Calculated properties

zero-bias MIM junction of FE Hf$_{0.5}$Zr$_{0.5}$O$_{2}$(001) (Pca2_1) with Mo(110) on both sides, 8 cation planes thick, ordered alloy, bcc Mo strained to fit the film, abrupt single-domain model, polarization counted from cubic fluorite, with 1 O added for each outermost cation at its top interface, polarized away from the top interface, planes counted from the interface that the polarization points away from; r²SCAN+rVV10 (remark: not checked against measurements); out-of-plane polar cation-anion offset in cation plane 1: 0.30 Å; out-of-plane polar cation-anion offset in cation plane 2: 0.26 Å; out-of-plane polar cation-anion offset in cation plane 3: 0.27 Å; out-of-plane polar cation-anion offset in cation plane 4: 0.27 Å; out-of-plane polar cation-anion offset in cation plane 5: 0.27 Å; out-of-plane polar cation-anion offset in cation plane 6: 0.27 Å
short-circuited Pt/o-Hf$_{0.5}$Zr$_{0.5}$O$_{2}$/Pt heterostructure (polar Pca2_1 phase, all layers (111)-oriented), 6 cation planes thick, ordered alloy, fcc Pt strained to fit the film, abrupt single-domain model, polarization counted from cubic fluorite, planes counted from the interface that the polarization points away from; r²SCAN+rVV10 (remark: not checked against measurements; an electrode reconstructed); out-of-plane polar cation-anion offset in cation plane 1: 0.13 Å; out-of-plane polar cation-anion offset in cation plane 2: 0.17 Å; out-of-plane polar cation-anion offset in cation plane 3: 0.17 Å; out-of-plane polar cation-anion offset in cation plane 4: 0.17 Å; out-of-plane polar cation-anion offset in cation plane 5: 0.17 Å; out-of-plane polar cation-anion offset in cation plane 6: 0.23 Å
capacitor at V = 0 (film: wurtzite Al$_{0.67}$Sc$_{0.33}$N (0001), both electrodes: TiN (111) with Ti termination), 8 cation planes thick, ordered alloy with zigzag chains of the rarer cation, rock-salt TiN strained to fit the film, single domain, with 1/3 N added for each outermost cation at its top interface, polarized away from the top interface, planes counted from the interface that the polarization points away from; r²SCAN+rVV10 (remark: not checked against measurements; the electrode is strained by up to 5.6%; an interface reacted); out-of-plane polar cation-anion offset in cation plane 1: 0.91 Å; out-of-plane polar cation-anion offset in cation plane 2: 0.58 Å; out-of-plane polar cation-anion offset in cation plane 3: 0.55 Å; out-of-plane polar cation-anion offset in cation plane 4: 0.57 Å; out-of-plane polar cation-anion offset in cation plane 5: 0.57 Å; out-of-plane polar cation-anion offset in cation plane 6: 0.56 Å
polar tetragonal (P4mm) BaTiO$_{3}$(001) slab between the (001) faces of two short-circuited chromium electrodes, 16 cation planes thick, ending in TiO2 below and BaO above, bcc Cr strained to fit the film, single domain, polarized away from the top interface, reached by spontaneous reversal from the opposite polarity, planes counted from the interface that the polarization points away from; r²SCAN+rVV10 (remark: not checked against measurements); out-of-plane polar cation-anion offset in cation plane 1: 0.61 Å; out-of-plane polar cation-anion offset in cation plane 2: 0.27 Å; out-of-plane polar cation-anion offset in cation plane 3: 0.22 Å; out-of-plane polar cation-anion offset in cation plane 4: 0.20 Å; out-of-plane polar cation-anion offset in cation plane 5: 0.16 Å; out-of-plane polar cation-anion offset in cation plane 6: 0.17 Å
parallel-plate capacitor of wurtzite-type AlN(0001) with both W(110) plates grounded, 8 cation planes thick, bcc W strained to fit the film, abrupt single-domain model, planes counted from the interface that the polarization points away from; r²SCAN+rVV10 (remark: not checked against measurements); out-of-plane polar cation-anion offset in cation plane 1: 0.60 Å; out-of-plane polar cation-anion offset in cation plane 2: 0.60 Å; out-of-plane polar cation-anion offset in cation plane 3: 0.60 Å; out-of-plane polar cation-anion offset in cation plane 4: 0.60 Å; out-of-plane polar cation-anion offset in cation plane 5: 0.60 Å; out-of-plane polar cation-anion offset in cation plane 6: 0.60 Å